{"compound": "orthorhombic CuInZrSe3", "space_group": "Cmcm", "system": "Mg atom occupying a Cu lattice site (Mg_Cu)", "method": "r2SCAN with HSE06 band edges", "(+1/0) CTL above the VBM [eV]": 0.79, "(+1/0) CTL below the CBM [eV]": 0.00}
{"compound": "Pd0.5Zn0.5Cu", "space_group": "Pm-3m", "system": "random substitutional alloy", "method": "DFT (r2SCAN)", "remark": "The cell didn't keep the structure that is given, since its atoms lie 0.38 Å (rms) from their sites and it was strained by 12%, so its values are those of a distorted form", "V/N [Å³/atom]": 13}